NaCu3TiSe4 [P-43m], temperature: 300 by derived from AMSET without the carriers' screening of phonons (r2SCAN's bands fitted to HSE06's, with spin-orbit coupling), and from the phonons' Boltzmann equation (r2SCAN) => dimensionless figure of merit at 900 K, optimised over electron concentration, with the phonon thermal conductivity scaled from 300 K 1.35
Zn<sub>2</sub>ScAlO<sub>5</sub> [P6<sub>3</sub>/mmc, No. 194] by at 0 K, the Pockels tensor => largest linear electro-optic coefficient at constant strain 0.00 pm/V, largest clamped electro-optic figure of merit n³r/ε with ε along the field 0.00 pm/V, clamped n³r along the optimal direction 0.0 pm/V
Ga<sub>5</sub>P<sub>3</sub>Se<sub>3</sub> [Pmc2<sub>1</sub>, No. 26] by r2SCAN+rVV10 => shear modulus G 37 GPa, Young's modulus (Y) 93 GPa
GdAu<sub>3</sub>O<sub>6</sub> (01-12) [P-3m1, No. 164] by r2SCAN meta-GGA => surface energy γ 0.95 J/m²
TiW<sub>18</sub>O<sub>38</sub> [C2/m, No. 12] by r2SCAN+U => E<sub>f</sub> -2.04 eV/atom
CoSbTe [Pca21] by HSE06 hybrid DFT => calculated smallest valence-to-conduction band separation at the same k-point 0.81 eV
Ti4SiN3 [P63/mmc] by DFT (PBEsol) => ω<sub>ln</sub> 34.5 meV, λ<sub>L</sub> (clean limit) 57 nm, clean-limit coherence length 105 nm, superconducting gap variation over the Fermi surface 49 %, electron–phonon coupling constant times mean square phonon energy 1001 meV²
CaNiCo2O6 [Cmcm] by r2SCAN+rVV10 => LTC in the direction of easiest heat flow at 300 K from the phonon Boltzmann equation at the r2SCAN level 51.83 W/m-K
CuScTe<sub>2</sub> [P3m1, No. 156] by r2SCAN+rVV10 => density 5.91 g/cm3, formation energy ΔE<sub>cp</sub> relative to the most competing phases 36 meV per atom, cohesion energy 4.23 eV/atom
ZnSc<sub>2</sub>S<sub>4</sub> [Fd-3m, No. 227] by r2SCAN meta-GGA => density 3.26 g/cm3, formation energy ΔE<sub>cp</sub> relative to the most competing phases 2 meV per atom
CaTi2O5 [Pbam] by r2SCANh => calculated energy gap 4.02 eV
CaZrO<sub>3</sub> [R-3, No. 148] by HSE06, on the structure from r2SCAN, of the electrons alone, at long wavelengths => birefringence Δn calculated with HSE06 0.116, HSE06 refractive index 1.901 [experiment: CaZrO3 (orthorhombic perovskite, Pnma): refractive index = 2.05 (at 589 nm, least principal value)]
MgVO<sub>2</sub> (0 0 1) [P4/mmm, No. 123] by r2SCAN+U (remark: may be polar) => surface energy γ 1.22 J/m²
KTlAl<sub>2</sub>O<sub>4</sub> [Pbca, No. 61], temperature: 300 by Boltzmann equation in PET-MAD, on a structure that the potential relaxed and DFT didn't => isotropic average of the lattice thermal conductivity κ<sub>l</sub> at 300 K from MLP-based BTE calculations 1.59 W/m-K, κ<sub>L</sub> along the highest-κ<sub>L</sub> direction (BTE, MLIP, 300 K) 1.93 W/m-K, phonon thermal conductivity κ<sub>ph</sub> in the direction where it is lowest, from the Boltzmann equation with an ML potential at 300 K 1.29 W/m-K, κ<sub>L</sub> anisotropy (max/min) at 300 K from the phonon BTE with an ML potential 1.49, mean lattice contribution to the thermal conductivity at 300 K with all elements monoisotopic (Boltzmann equation, machine-learnt potential) 1.59 W/m-K, avg. phonon linewidth/frequency (300 K, BTE, ML potential) 6.93 %
MnSi3P5 [P1] by r2SCAN meta-GGA => calculated energy gap 0.77 eV
Sn<sub>5</sub>TeS<sub>4</sub> [Cmc2<sub>1</sub>, No. 36] by HSE06 hybrid DFT => calculated energy gap 0.64 eV